DFT results

rhombohedral SnPb2Cl6 (R-3m) / r²SCAN / directionally averaged hole effective mass (harmonic mean): 1.862 m₀
trigonal MgCa2H6 (P-3m1) / r²SCAN / directionally averaged hole effective mass (harmonic mean): 0.420 m₀